Simulation summary

Calculations on N2H4 adsorbate on the clean (100) surface of copper (0.99 intact molecules per nm²) with r2SCAN+rVV10 yield a closest bonding distance of adsorbate N to surface Cu of 2.11 Å, a largest Δd(N-N) on adsorption of 0.011 Å and a largest change in N–H bond distance upon adsorption of 0.008 Å.
With DD-PBE0 + transition-state theory with r2SCAN prefactors, we obtain for a-In-Zn-O (In:Zn = 1:1) containing an F_i defect (mean of the values at the individual sites) (remark: a learned potential made the glass; not checked against measurements; a lower hop is often missed; one hop doesn't show how mobile it is; leaves out hops that are too fast for the theory, which lowers the mean) a log10 of the F jump frequency per second via the lowest-barrier path, q = -1, at 100 °C of -1.6, a log10 of the F jump frequency per second via the lowest-barrier path, q = -1, at 250 °C of 2.5 and a log10 of the F jump frequency per second via the lowest-barrier path, q = -1, at 400 °C of 4.7.
Calculations on the band of the N-H stretch of hydrogen-bonded NH bonded to two Si (one mode per cell) at the reacting site after the step O-H* + HfCl4 → O-HfCl3* + HCl on (0001) face of beta-Si3N4 carrying 6.0 OH sites and 6.0 NH sites per nm² (in-plane cell area of 1.5 nm²) with r2SCAN+rVV10 (remark: not checked against measurements; the product may have lower forms) yield an absolute IR intensity A per cell (E-field perpendicular to the surface) of 25 km/mol.
Calculations on CH3OH* dissociation into CH3* and OH* on Ir(111) with 7.8 preadsorbed CO per nm² (in-plane cell area 1.03 nm²) with optB88-vdW//rev-vdW-DF2 (remark: the same calculation in rev-vdW-DF2 missed its lab check on clean surfaces' barriers; the layer rearranges into a higher form than its reference, and a lower one may exist; a lower path, on which other bonds change too, may exist) yield an activation barrier relative to the adsorbed reactant of 2.19 eV, a reverse activation energy relative to the separately adsorbed products of 1.83 eV, a transition-state energy relative to the gas-phase reactant of 1.73 eV and a difference in gas-referenced transition-state energy between the covered and clean surfaces (covered − clean) of 0.32 eV.
With r2SCAN+rVV10, we obtain for the reaction O-H* + SnMe(NMe2)3 → O-Sn(NMe2)3* + CH4 (first ligand exchange) on hydroxylated rutile SnO2(110) with 4.7 terminal OH and 4.7 μ-OH per nm² (A = 1.29 nm² per surface cell) (remark: sensitive to the slab's thickness) a qB(reacting H, TS) of 0.49 e, a qB(reacting Sn, TS) of 2.18 e and a qB(reacting C, TS) of -0.46 e.
With PBEsol with a finer k-mesh on r2SCAN+rVV10 geometries, we obtain for FE Hf0.5Zr0.5O2(111) (Pca2_1) between (111)-oriented platinum plates with no voltage across them (6 cation planes thick, ordered alloy, fcc Pt strained to fit the film, abrupt single-domain model, polarization counted from cubic fluorite, with 1/2 O removed and 1/2 N added for each outermost cation at its top interface, at the bottom electrode) (remark: the same calculation in r2SCAN+rVV10 missed its lab check; an electrode reconstructed; includes any change in the interface's bonding) an electron barrier with polarization pointing away from the electrode minus that with it pointing toward the electrode of 0.04 eV.
Calculations on an O atom (neighbours In at 2.10 Å (which has 5 O), In at 2.16 Å (5 O), In at 2.20 Å (5 O), In at 2.62 Å (6 O); 2.66 Å from the defect) at an O vacancy holding one H (charge +1; as H on metal; the missing O was bonded to 2 In and 2 Zn; nearest metals Zn at 2.0 Å, In at 2.1 Å, Zn at 2.1 Å, In at 2.5 Å and Zn at 2.9 Å) in amorphous ternary oxide containing indium and zinc in a mole ratio of 1 to 2 with LAK ΔSCF on r2SCAN geometries (remark: not checked against measurements; a learned potential made the glass; without the cell's charged background, about 0.2 eV higher per unit of positive charge) yield an O 1s BE shift vs. mean O BE of the defect-free film of -0.04 eV.
Calculations on a free-standing (110) film of 6 cation layers cut from rutile (P42/mnm) TiO2 (2×1 cell, bare, doped with 1 Zr for Ti per 38 Å² cell, dopants in the second cation layer) with one-shot HSE06 on r2SCAN+rVV10 orbitals and geometries (remark: not checked against measurements; one-shot gaps come out too wide in this compound; the k-mesh can miss a band edge) yield a dopant-side electron affinity of 4.57 eV, an electron affinity χ on the far side of the film of 4.35 eV and a computed bandgap (counting any surface states) of 3.97 eV.